Simulation summary

DD-PBE0 on HSE06 geometries gives a Ti–Hf defect pair ($\mathrm{Ti_{Al}}$–$\mathrm{Hf_{Al}}$) in aluminium nitride (charge 0, spin 1, about C1 symmetry, nucleus: Al with 4 N at 1.85 to 1.90 Å, 3.15 Å from the atom with the most spin) a quadrupole coupling constant C$_{Q}$(²⁷Al) of 2.68 MHz and an integrated spin magnetization in the atom's Voronoi volume of 0.010 electrons.